{"formula": "symmetric Σ7 (321)[-111] tilt grain boundary in RuAl (CsCl structure) decorated with P on Al sites", "case": "1.0 solute atoms per nm²", "xc": "RPBE", "remark": "not checked against measurements", "segregation energy from the same sort of site in bulk RuAl (negative if bound) (most stable site) [eV]": -0.57}